Simulation summary

Calculations on Ca on Hf's site next to interstitial H in monoclinic HfO2 [P21/c] (net spin 0 μB at charge +1 and 1 μB at charge 0, in a metastable form at charge 0) with HSE06 (remark: one charge is never the lowest (negative U); one vibration describes it poorly; such values missed their lab check) yield an effective vibrational quantum ħΩ at charge +1 along the generalized coordinate Q between charge states +1 and 0 of 89 meV, a Huang–Rhys factor on the q = 0 potential energy surface, starting from the q = +1 structure of 120 and an effective vibrational quantum ħΩ at charge 0 along the generalized coordinate Q between charge states +1 and 0 of 35 meV.
With r2SCAN, we obtain for a Se-for-O substitution (SeO) in beta-gallium oxide [C2/m] (on O bonded to 3 Ga at 1.91 Å on average, magnetization 0 μB per cell at charge +4 and 1 μB per cell at charge +3, not the lowest-energy form at charge +4) (remark: it has rearranged away from the named sites; one charge is never the lowest (negative U); an unsure charge correction; such values missed their lab check) an effective vibrational quantum ħΩ at charge +4 along the generalized coordinate Q between charge states +4 and +3 of 44 meV, a lattice relaxation energy in charge state +3, starting from the relaxed structure of charge state +4 of 2.01 eV, a Huang–Rhys factor on the q = +3 potential energy surface, starting from the q = +4 structure of 76 and an effective vibrational quantum ħΩ at charge +3 along the generalized coordinate Q between charge states +4 and +3 of 24 meV.
Calculations on the N–Sn complex (NO–SnIn) in InGaZnO$_4$ (IGZO) [P2/m] (ordered cation sublattice, In site [6 O, avg. 2.19 Å] and O site [1 Ga + 3 In, avg. 2.15 Å], net moment 1 μB (charge +1) and 0 μB (charge 0)) with r2SCAN (remark: the pair isn't bound at some charges; such values missed their lab check) yield an effective vibrational quantum ħΩ at charge +1 along the generalized coordinate Q between charge states +1 and 0 of 26 meV, a lattice relaxation energy in charge state 0, starting from the relaxed structure of charge state +1 of 0.88 eV, a Huang–Rhys factor on the q = 0 potential energy surface, starting from the q = +1 structure of 23, an effective vibrational quantum ħΩ at charge 0 along the generalized coordinate Q between charge states +1 and 0 of 32 meV and a 0 K emission peak width (FWHM) for capture of a CBM electron by the +1 charge state of 0.47 eV.
With HSE06, we obtain for a Pb-for-Zr substitution (PbZr) in baddeleyite (zirconia) (spin-polarized, total moment 1 μB at charge state +1 and 0 μB at charge state 0) (remark: such values missed their lab check) an effective vibrational quantum ħΩ at charge +1 along the generalized coordinate Q between charge states +1 and 0 of 32 meV, a lattice relaxation energy in charge state 0, starting from the relaxed structure of charge state +1 of 1.48 eV, a Huang–Rhys factor on the q = 0 potential energy surface, starting from the q = +1 structure of 35, an effective vibrational quantum ħΩ at charge 0 along the generalized coordinate Q between charge states +1 and 0 of 38 meV and a 0 K emission peak width (FWHM) for capture of a CBM electron by the +1 charge state of 0.67 eV.
With r2SCAN, we obtain for a native F interstitial (F$_{i}$) in fluorite calcium fluoride (spin-polarized, total moment 1 μB at charge state 0 and 0 μB at charge state -1) (remark: such values missed their lab check) an effective vibrational quantum ħΩ at charge 0 along the generalized coordinate Q between charge states 0 and -1 of 34 meV, a lattice relaxation energy in charge state -1, starting from the relaxed structure of charge state 0 of 2.30 eV, a Huang–Rhys factor on the q = -1 potential energy surface, starting from the q = 0 structure of 54, an effective vibrational quantum ħΩ at charge -1 along the generalized coordinate Q between charge states 0 and -1 of 39 meV and a 0 K emission peak width (FWHM) for capture of a CBM electron by the 0 charge state of 0.83 eV.
Calculations on the B–Ga complex (BSi–GaSi) in diamond cubic silicon (spin-polarized, total moment 1 μB at charge state -1 and 0 μB at charge state -2) with HSE06 (remark: the pair isn't bound at some charges; such values missed their lab check) yield an effective vibrational quantum ħΩ at charge -1 along the generalized coordinate Q between charge states -1 and -2 of 23 meV, a lattice relaxation energy in charge state -2, starting from the relaxed structure of charge state -1 of 0.20 eV, a Huang–Rhys factor on the q = -2 potential energy surface, starting from the q = -1 structure of 5.9, an effective vibrational quantum ħΩ at charge -2 along the generalized coordinate Q between charge states -1 and -2 of 34 meV and a 0 K emission peak width (FWHM) for capture of a CBM electron by the -1 charge state of 0.20 eV.
With r2SCAN, we obtain for La on Hf's site in HfZrO4 [Pc] (net spin 3 μB at charge +2 and 2 μB at charge +1) (remark: the same atoms are lower as another defect; the spin is unsure; one charge would lose its carrier to a band; such values missed their lab check) an effective vibrational quantum ħΩ at charge +2 along the generalized coordinate Q between charge states +2 and +1 of 22 meV, a lattice relaxation energy in charge state +1, starting from the relaxed structure of charge state +2 of 0.81 eV, a Huang–Rhys factor on the q = +1 potential energy surface, starting from the q = +2 structure of 20, an effective vibrational quantum ħΩ at charge +1 along the generalized coordinate Q between charge states +2 and +1 of 31 meV and a 0 K emission peak width (FWHM) for capture of a CBM electron by the +2 charge state of 0.43 eV.
With r2SCAN, we obtain for an Au-for-Zn substitution (AuZn) in wurtzite zinc oxide [P6$_3$mc] (spin-polarized, total moment 1 μB at charge state +2 and 0 μB at charge state +1) (remark: one charge would lose its carrier to a band; depends on the cell's size; such values missed their lab check) an effective vibrational quantum ħΩ at charge +2 along the generalized coordinate Q between charge states +2 and +1 of 14 meV, a lattice relaxation energy in charge state +1, starting from the relaxed structure of charge state +2 of 0.31 eV, a Huang–Rhys factor on the q = +1 potential energy surface, starting from the q = +2 structure of 7.6 and an effective vibrational quantum ħΩ at charge +1 along the generalized coordinate Q between charge states +2 and +1 of 21 meV.